First-principles data

| Crystal | Symmetry | Case | Method | Remark | Result |
|---|---|---|---|---|---|
| β-trisilicon tetranitride | P63/m, no. 176 | carbon substituting for silicon neighboring aluminum substituting for silicon, defect charge -1, Cs point symmetry | r2SCAN | - | shortest C–N bond length at the defect 1.449 Å; total spin moment m_spin 0 μB |
| gaseous 1,3-dimethylimidazol-2-ylidene (IMe) | - | C atom (bonded to 2 N), isolated molecular species | r2SCAN+rVV10 | - | d(C–N) 1.36 Å |
| gaseous bis(N,N'-diisopropylacetamidinato)magnesium (Mg(iPr-amd)2) | - | C atom (bonded to 2 N and C; one of 2 alike), isolated molecular species | r2SCAN+rVV10 | - | d(C–N) 1.33 Å; carbon–carbon bond length 1.51 Å |
| bare RuAl (110) substrate | - | C atom (bonded to N and 3 C) of intact adsorbed tBuNH2, surface concentration Γ = 1.00 nm⁻² | r2SCAN+rVV10 | - | d(C–N) 1.50 Å; shortest C–C bond 1.52 Å; longest C-C bond distance 1.53 Å; vertical offset Δz from the highest non-H atom of the pre-adsorption surface 3.4 Å |
| 0.25 ML O(hcp)/Ru(0001)-(2×2) | - | C atom (bonded to N and 2 C; 2.8 Å above the adsorbate-free surface's top heavy atom) of intact adsorbed benzotriazole, surface concentration Γ = 0.99 nm⁻² | r2SCAN+rVV10 | - | d(C–N) 1.36 Å; shortest C–C bond 1.39 Å; longest C-C bond distance 1.41 Å |
| alpha-aluminium oxide | R-3c, no. 167 | nitrogen substituting for oxygen neighboring carbon substituting for aluminum, defect charge -2, C1 point symmetry | HSE06 at r2SCAN's lattice | - | d(C–N) at the defect 1.210 Å |
| c-boron nitride | - | carbon substituting for boron neighboring carbon substituting for boron, defect charge +1, Cs point symmetry | HSE06 at r2SCAN's lattice | - | shortest C–N bond length at the defect 1.422 Å; average C–N bond length (3 bonds) for the defect C atom farther from its nearest N 1.452 Å |
| bare TiN (100) substrate | - | C atom (bonded to 2 N, and to Ti of the surface) of intact adsorbed 1,3-dimethylimidazol-2-ylidene, surface concentration Γ = 0.86 nm⁻² | r2SCAN+rVV10 | - | d(C–N) 1.37 Å; C–Ti bond length to the surface 2.31 Å; vertical offset Δz from the highest non-H atom of the pre-adsorption surface 2.3 Å |
| α-cristobalite SiO2(101) with 4.9 single silanols per nm² | - | C atom (in C7H15N2, which has no bond to the surface; bonded to N and 2 C; one of 2 alike) of reacted N,N'-dimethyl-2,4-pentanediimine (enamine) (turned into C7H15N2 (with H from the slab, with no bond to the surface)), coverage 0.61 per nm² | r2SCAN+rVV10 | other products may be lower | d(C–N) 1.33 Å; shortest C–C bond 1.39 Å; longest C-C bond distance 1.49 Å; vertical offset Δz from the highest non-H atom of the pre-adsorption surface 1.8 Å |
| HfZrO4 | Pc | C on O's site next to N on O's site, polar orthorhombic phase, Hf and Zr in alternate (001) planes, charge +1, at a 4-fold site of O, C1 symmetry | PBEsol at r2SCAN's lattice | - | d(C–N) at the defect 1.318 Å |
| bare NiAl (110) substrate | - | C atom (bonded to N and 3 C) of intact adsorbed tBuNH2, surface concentration Γ = 1.08 nm⁻² | r2SCAN+rVV10 | - | d(C–N) 1.51 Å; shortest C–C bond 1.52 Å; longest C-C bond distance 1.53 Å; vertical offset Δz from the highest non-H atom of the pre-adsorption surface 3.5 Å |
| a-HfO2 functionalized with OH at 6.7 groups/nm² | - | C atom (bonded to N and 2 C; one of 2 alike) of intact adsorbed benzotriazole, surface concentration Γ = 0.84 nm⁻² | r2SCAN+rVV10 | one small patch, and a learned potential made the glass | d(C–N) 1.37 Å; shortest C–C bond 1.40 Å; longest C-C bond distance 1.41 Å; vertical offset Δz from the highest non-H atom of the pre-adsorption surface -0.8 Å |
| bare (100)-oriented silicon surface with asymmetric dimers in a primitive (2×2) pattern | - | C atom (bonded to N and 2 C; one of 2 alike) of intact adsorbed benzotriazole, surface concentration Γ = 0.85 nm⁻² | r2SCAN+rVV10 | - | d(C–N) 1.36 Å; shortest C–C bond 1.38 Å; longest C-C bond distance 1.48 Å; vertical offset Δz from the highest non-H atom of the pre-adsorption surface 1.8 Å |
| clean W(110) surface | - | C atom (in C6H6N; bonded to N and 2 C, and to W of the surface) of the adsorbed product of the step aniline → NHPh* + H* (aniline dissociates at a bond to H), surface concentration Γ = 0.88 nm⁻² | r2SCAN+rVV10 | the product may have lower forms | d(C–N) 1.46 Å; shortest C–C bond 1.46 Å; longest C-C bond distance 1.47 Å; C–W bond length to the surface 2.36 Å; vertical offset Δz from the highest non-H atom of the pre-adsorption surface 1.9 Å |